The neutral Se vacancy (VSe) (next to 6 Pb) in lead cadmium selenide Pb2CdSe3 (P-3m1, No. 164) (supercell size: 24 atoms, reference: pure elements) was studied in DFT-HSE06, where its ΔE_f equals 2.36 eV.
Within DFT-PBEsol, a neutral Zn vacancy in ZnWF6 (R-3) (32-atom cell, from the pure elements) is found to have a ΔE_f of -1.78 eV.
Neutral antisite Zr on the Ag sublattice (ZrAg) in intermetallic ZrAgCu (P-6m2, No. 187) (supercell size: 36 atoms, reference: pure elements) was studied in DFT-HSE06 (remark: doubtful: it includes the strain energy of another functional's geometry), where its ΔE_f equals 1.38 eV.
The neutral Ag vacancy (VAg) (next to 3 Ag, 3 Ir and 8 Sc) in intermetallic Sc4IrAg3 (R-3m, No. 166) (supercell size: 32 atoms, reference: pure elements) was studied in DFT-HSE06 (remark: doubtful: it includes the strain energy of another functional's geometry), where its ΔE_f equals 0.76 eV.
The neutral O vacancy (Vac_O) (site 1 of 2) in calcium hafnium vanadium oxide CaHfV2O8 (I-4m2, No. 119) (supercell size: 36 atoms, reference: pure elements) was studied in DFT-PBEsol (remark: doubtful: the cell isn't fully relaxed), where its ΔE_f equals 5.67 eV.
Within DFT-HSE06, the neutral W vacancy (VW) (next to 3 Mo and 5 W) in intermetallic TaW4Mo (P21/m, No. 11) (supercell size: 24 atoms, reference: pure elements) (remark: doubtful: it includes the strain energy of another functional's geometry) is found to have a ΔE_f of 5.40 eV.
Within SevenNet-0 (machine-learned potential), a neutral Mg vacancy (8-fold site) in Mg3ZrCu4 (R-3m) (32-atom cell, from the pure elements) is found to have a ΔE_f of 1.65 eV.
Within DFT (LDA), neutral antisite Au on the Sc sublattice (AuSc) in magnesium scandium gold silicide MgScAu2Si2 (P-6m2, No. 187) (supercell size: 24 atoms, reference: pure elements) (remark: doubtful: it includes the strain energy of another functional's geometry) is found to have a ΔE_f of 3.28 eV.